Q: What does HSE06 on r2SCAN geometries give for an In atom (bonded to 5 O; to 4 O without the defect; 3.68 Å from the defect) at interstitial H (charge -1; as a hydroxyl; nearest metals Ga at 2.4 Å, In at 2.6 Å, Ga at 2.7 Å, Zn at 2.8 Å and In at 3.3 Å) in am-InGaZnO4 (remark: such values missed their lab check, which had only other elements; a learned potential made the glass; it may ionize in a larger cell; metals trap two of the electrons, and in HSE06 such forms are almost never as stable as charge +1)?
A: The nuclear quadrupole interaction constant C_Q(¹¹⁵In) is -207 MHz.

Task: estimate the DFT-r2SCAN result for an unsupported nanowire of diameter 0.44 nm with its axis along [100], made of cubic Mo (molybdenum) [Im-3m, cubic] (3 atoms/cell).
Answer: bond deficit of the ideal cut normalised to the bulk bond count (r_cut = 3.28 Å) 62 % and fraction of undercoordinated atoms in the ideal bulk-cut structure 100 %

Q: What does RPBE//r2SCAN+rVV10 give for the etch step (*O)3SiF + H2O(g) + H2O(g) → (*O)2SiF(OH) + *OH + H2O(g) (H2O breaking the Si-O back bond, with a second H2O as the proton's relay) on amorphous SiO2 with 4.1 OH per nm² (at the Si that starts bonded to F at 1.58, O at 1.60, O at 1.61 and O at 1.63 Å, whose 1.61 Å bond breaks, 1.45 nm² cell) (remark: not checked against measurements; one patch of a glass that a learned potential made; one site of one small amorphous model; the reference surface relaxed to a lower form; the surface is metastable, as it has a lower form)?
A: The total binding energy of the two coadsorbed reactants relative to the free molecules and surface (negative if bound) is -0.44 eV.

Task: estimate the PBEsol on HSE06 geometries result for Cu on Hf's site in monoclinic HfO2 [P21/c] (charge -1, spin 1, about C1 symmetry, nucleus: O with 3 Hf at 2.11 to 2.21 Å and 1 Cu at 2.31 Å, 2.31 Å from the atom with the most spin) (remark: the ground state is unsure).
Answer: ¹⁷O Fermi contact term -11.5 MHz, uniaxial hyperfine constant b of the oxygen-17 nucleus (A∥ = a + 2b) -6.57 MHz, ¹⁷O quadrupolar coupling constant C_Q -1.57 MHz and net spin within the atom's Voronoi cell 0.080 electrons

Task: estimate the r2SCAN on HSE06 geometries result for the Mo interstitial in diamond cubic silicon (charge +1, spin 1/2, about C3v symmetry, nucleus: Mo with 10 Si at 2.43 to 2.80 Å, part of the defect and with the most spin) (remark: sensitive to the k-mesh).
Answer: net spin within the atom's Voronoi cell 0.315 electrons